{"formula": "monoclinic HfO2", "sg": "P21/c", "case": "Lu on Hf's site next to Lu on Hf's site, charge -1, spin 1/2, about C1 symmetry", "xc": "HSE", "remark": "this charge is never the stable one", "combined contribution of all hafnium atoms to the net spin magnetisation [electrons]": -0.02, "combined contribution of all lutetium atoms to the net spin magnetisation [electrons]": -0.01, "combined contribution of all oxygen atoms to the net spin magnetisation [electrons]": 1.02}